crystal	symmetry	functional	result
KPb$_3$	Pm$\bar{3}$m, cubic	r2SCAN meta-GGA	ΔH$_f$ -0.12 eV atom⁻¹
Pb3Br4Cl10	C2/m	HSE06 hybrid DFT	calculated minimum direct energy gap 2.89 eV